## ordered Hf0.5Zr0.5O2 (space group Pc), (Ta_Hf + Al_Zr) complex, polar orthorhombic phase, Hf and Zr in alternate (001) planes, charge +1, spin 1/2, about C1 symmetry, nucleus: Ta with 7 O at 1.93 to 2.22 Å, part of the defect, 3.25 Å from the atom with the most spin
DD-PBE0 on HSE06 geometries results
remark: transition-metal guests' couplings missed their lab check; a lower, rearranged state exists; the isotropic part lacks core polarization
axial ¹⁸¹Ta hyperfine coupling b (A∥ = a + 2b): 0.37 MHz

## monoclinic zirconia (space group P21/c), (Ta_Zr + N_O) complex, charge -1, spin 1/2, on the O site with 4 Zr at a mean 2.21 Å, about C1 symmetry, nucleus: Ta with 6 O at 2.06 to 2.26 Å and 1 N at 2.11 Å, part of the defect and with the most spin
PBEsol on HSE06 geometries results
remark: transition-metal guests' couplings missed their lab check; the orbital term is left out, and may be large; the isotropic part lacks core polarization
axial ¹⁸¹Ta hyperfine coupling b (A∥ = a + 2b): 50.0 MHz